Calculated properties

Compound & Case & Functional & Remark & Result \\
\hline
Si(100)-(2×1), with one H on each dimer atom & surface Si atom (bonded to 3 Si, and to C of the adsorbate; 0.6 Å below the adsorbate-free surface's top heavy atom; one of 2 alike) beside intact adsorbed CH2, coverage 0.85 per nm² & PBEsol ΔSCF on r2SCAN+rVV10 geometries & at best metastable, as a reacted form is lower; a bond of the surface opens & Si 2p3/2 core-electron binding energy (CEBE) from the adsorbate-free substrate's vacuum level on a scale anchored to one measured line 104.16 eV; Si 2p3/2 BE shift from the substrate signal 0.17 eV \\
β-Si3N4 (0001) with surface densities of 6.0 nm⁻² for NH2 and 6.0 nm⁻² for NH & Si atom (in C4H12NSi; bonded to 2 H and N, and to N of the surface) of the adsorbed product of the step N-H* + SiH2(NEt2)2 → N-SiH2(NEt2)* + HNEt2, surface concentration Γ = 0.67 nm⁻² & PBEsol ΔSCF on r2SCAN+rVV10 geometries & its lab check passed, but had no case like this; the product may have lower forms & Si 2p3/2 core-electron binding energy (CEBE) from the adsorbate-free substrate's vacuum level on a scale anchored to one measured line 104.93 eV; Si 2p3/2 BE shift from the substrate signal 0.38 eV \\
surface of dried amorphous SiO2, with exposed Si atoms under strain and 1.4 free OH per square nanometre & surface Si atom (bonded to 4 O, and to N of the adsorbate; 1.5 Å below the adsorbate-free surface's top heavy atom) beside intact adsorbed HNMe2, surface concentration Γ = 0.69 nm⁻² & r2SCAN ΔSCF on r2SCAN+rVV10 geometries & its lab check passed, but had no case like this; one small patch, and a learned potential made the glass; the surface is metastable, as it has a lower form & Si 2p3/2 core-electron binding energy (CEBE) from the adsorbate-free substrate's vacuum level on a scale anchored to one measured line 109.16 eV; Si 2p3/2 BE shift from the substrate signal 0.35 eV; ΔBE_initial(Si 2p3/2) vs. substrate peak 0.63 eV; Si 2p3/2 core-level shift from the substrate line (final-state part only) -0.28 eV \\
adsorbate-free Cu (111) facet & Si atom (bonded to 3 H, and to 2 Cu of the surface; one of 2 alike) of intact adsorbed Si3H8, surface concentration Γ = 1.14 nm⁻² & RPBE ΔSCF on r2SCAN+rVV10 geometries & its lab check passed, but had no case like this; partly dissociated, with a bond stretched by over 18% & Fermi-referenced Si 2p3/2 XPS binding energy calibrated to a single measured peak 99.84 eV \\
clean C54 TiSi2(001) surface & surface Si atom (bonded to 2 Si and 3 Ti, and to C of the adsorbate; 0.3 Å above the adsorbate-free surface's top heavy atom) beside reacted GaEt3 (split into C4H10Ga (on Si and Ti) and C2H5 (on Si and Ti)), surface concentration Γ = 0.64 nm⁻² & RPBE ΔSCF on r2SCAN+rVV10 geometries & its lab check passed, but had no case like this; the thin slab distorts; the surface is metastable, as it has a lower form; other products may be lower & Fermi-referenced Si 2p3/2 XPS binding energy calibrated to a single measured peak 99.39 eV; Si 2p3/2 BE shift from the substrate signal 0.31 eV \\
clean Si-Co-Si trilayer-terminated CoSi2(111) & surface Si atom (bonded to 3 Co and 3 Si, and to F of the adsorbate; level with the adsorbate-free surface's top heavy atom) beside reacted SiF4 (split into F3Si (on Co) and F (on Si)), surface concentration Γ = 0.91 nm⁻² & RPBE ΔSCF on r2SCAN+rVV10 geometries & its lab check passed, but had no case like this; other products may be lower & Fermi-referenced Si 2p3/2 XPS binding energy calibrated to a single measured peak 99.86 eV; Si 2p3/2 BE shift from the substrate signal 0.37 eV \\
clean, distorted cubic TaN(100) surface & Si atom (in C3H9Si; bonded to 3 C, and to N of the surface) of reacted SiHMe3 (split into C3H9Si (on N) and H (on Ta)), surface concentration Γ = 0.65 nm⁻² & PBEsol ΔSCF on r2SCAN+rVV10 geometries & its lab check passed, but had no case like this; the thin slab distorts; the surface is metastable, as it has a lower form; the slab is probably too thin, so it may be 0.4 eV off; other products may be lower & Fermi-referenced Si 2p3/2 XPS binding energy calibrated to a single measured peak 101.22 eV \\
hydroxylated monoclinic HfO2(-111), with 2.3 terminal OH and 2.3 bridging OH per nm² & Si atom (bonded to 3 H and N, and to O of the surface) of intact adsorbed SiH3(NiPr2), coverage 0.76 per nm² & PBEsol ΔSCF on r2SCAN+rVV10 geometries & its lab check passed, but had no case like this & Si 2p3/2 core-electron binding energy (CEBE) from the adsorbate-free substrate's vacuum level on a scale anchored to one measured line 105.78 eV \\